| Crystal | Case | Theory | Highest filled level relative to the vacuum (on the atom's side) [eV] | Lowest empty level relative to the vacuum (on the atom's side) [eV] |
|---|---|---|---|---|
| single K atom adsorbed on unsupported monolayer h-BN with an O-substituted B vacancy (3 rim sites occupied by O) | relaxed adsorbed position, 71 atoms per periodic cell of the sheet | r2SCAN+rVV10 | -2.41 | -1.77 |
| one Pt atom on unsupported monolayer h-BN with a four-atom pore (one N and its three neighbours missing) | relaxed adsorbed position, 68 atoms per periodic cell of the sheet | HSE06+rVV10 on r2SCAN+rVV10 geometries | -6.53 | -5.28 |